Computed values

| formula | system | method | remark | log10 of the rate constant of crossing the barrier in s⁻¹ (from the adsorbed state, 300 °C) | log10 of the rate constant of crossing the barrier in s⁻¹ (from the adsorbed state, 400 °C) |
|---|---|---|---|---|---|
| hydroxylated α-cristobalite SiO2(101) with 4.9 single silanols per nm² | reaction O-SiH(NMe2)2* + H2O → O-SiH(NMe2)(OH)* + HNMe2 (co-reactant's ligand exchange; following O-H* + SiH(NMe2)3 → O-SiH(NMe2)2* + HNMe2; the grafted Si is bonded to one O of the surface), 1.63 nm² cell | transition-state theory on HSE06-D3(BJ)//r2SCAN+rVV10 | r2SCAN+rVV10 missed its lab check on barriers; a higher saddle may lie on the way | 3.7 | 4.9 |